- Ir3Pt2Pd [P-1, triclinic]: DFT-HSE06 density of states within about 0.4 eV of the Fermi level 0.887 states/eV per atom
- Ti4Ag3AuZn8 [I4/mmm, tetragonal]: MACE-MPA-0 (machine-learned potential) bulk modulus 104 GPa
- Co2NiGa3 [P4/mmm, tetragonal]: PET-OMat-S (machine-learned potential) bulk modulus 163 GPa
- Ni3PtO8 [P-3m1, trigonal]: HSE12 (remark: doubtful: it includes the strain energy of another functional's geometry) energy of mixing from NiO2 and PtO2 in the P-3m1 structure 30.00 meV/atom
- HgSe [Pnma, orthorhombic], two-dimensional (2D) nanosheet, 2-layer slab: HSE06+D3 electron affinity 4.19 eV
- ZrIBr [Cm, monoclinic]: DD-RSH-CAM theoretical band gap 0.82 eV
- CuInBrI3 [P1], Te substituting for I (site 3 of 3), 1 in 15: DD-RSH-CAM theoretical gap between filled and empty levels 2.462 eV, net spin moment of the cell 1 μB, largest spin moment on one atom 0.605 μB
- Sc3FeRu2Si3 [Amm2, orthorhombic]: WC theoretical band gap 0.00 eV
- Pd2PtB2 [C2, monoclinic]: DFT (LDA) theoretical band gap 0.00 eV
- (110)-oriented CsBeCl3 surface [C2/m, monoclinic], 20.9-Å-thick slab: DFT-HSE06 surface energy 0.10 J/m2
- HfZrTiPd2Ni2As4 [Pm, monoclinic], V_{As}^{0} center (7-fold site), 44-site supercell, all Δμ = 0 relative to the elemental phases: optB88-vdW (remark: doubtful: it includes the strain energy of another functional's geometry) defect formation energy 2.67 eV
- V4TiNbGa4 [P4/m, tetragonal]: DFT-HSE06 energy of formation -0.26 eV/atom
- V5Mn6Ge [Cmmm, orthorhombic]: PET-OMat-S (machine-learned potential) lowest optical phonon at the zone centre (negative if imaginary) 162.6 cm⁻¹
- IrNi5Zn4 [P4/mmm, tetragonal]: DFT-HSE06 (remark: doubtful: it includes the strain energy of another functional's geometry) energy of formation -0.14 eV/atom
- (010)-oriented Na2TlAs surface [P2_1/m, monoclinic], 4.5-Å-thick slab: r2SCAN+D4 theoretical smallest direct gap 0.765 eV
- CrRu3 [P63/mmc], (0001) surface, 10.6 Å film: r2SCAN+rVV10 (remark: doubtful) density of states within about 0.2 eV of the Fermi level 1.114 states/eV per atom, spin polarisation near the Fermi level 11.05 %, largest spin moment on one atom 3.167 μB
- HfTa2Nb3N6 [P-6m2, hexagonal], Zr_{Ta} center, substituted fraction x = 1/8: PET-MAD-S 1.6 (machine-learned potential) substitution energy -1.27 eV
- W4Ir5Zn [P4/mmm], (101) surface, 11.0 Å film: DFT-PBEsol work function 4.58 eV
- (10-11)-oriented Al surface [R-3m, rhombohedral], 12.2-Å-thick slab: HISS density of states within about 0.2 eV of the Fermi level 0.369 states/eV per atom
- Ti2Si2MoC5 [R3m, rhombohedral], V_{C}^{0} center (next to 1 Mo and 3 Si), 40-site supercell, all Δμ = 0 relative to the elemental phases: WC (remark: doubtful: it includes the strain energy of another functional's geometry) defect formation energy 1.13 eV
- Sc8Co3Au3Cu2 [I4/mmm, tetragonal]: N12 (remark: doubtful: it includes the strain energy of another functional's geometry) energy of mixing from Sc4Au3Cu and Sc4Co3Cu in the P4/mmm structure 50.70 meV/atom
- Nb4MnFe5Al2 [Amm2, orthorhombic]: DFT-PBEsol net moment 0.69 μB/atom
- Cr4InAlC2 [P-6m2], (11-20) surface, 7.2 Å film: DFT (LDA) (remark: doubtful) work function 4.02 eV
- Sc2In3AlN6 [Pmm2, orthorhombic], Sc_{In}^{0} center (site 3 of 3), 48 atoms per supercell: DFT-r2SCAN mean outward shift of the defect site's first shell of neighbours -0.049 Å, largest shift of a host atom 0.064 Å